First-principles data

crystal  symmetry  functional  result
LiGdO2  R-3m  r2SCAN  density 6.41 g/cc; energy above the convex hull of competing phases 127 meV per atom; cohesive energy of the solid 5.77 eV atom⁻¹
monoclinic NaTa₃BS₄  Pm, No. 6  r2SCAN  density 7.09 g/cc; energy above the convex hull of competing phases 30 meV per atom; Fermi-level density of states 0.25 per eV per atom
monoclinic sodium vanadium oxide NaV₃O₈  C2/c, No. 15  r2SCAN+U  density 3.92 g/cc; energy above the convex hull of competing phases 56 meV per atom
vacancy-ordered double perovskite Rb2PtBr6  Fm-3m  r2SCAN+rVV10  density 5.08 g/cc; energy above the convex hull of competing phases -129 meV per atom; cohesive energy of the solid 3.04 eV atom⁻¹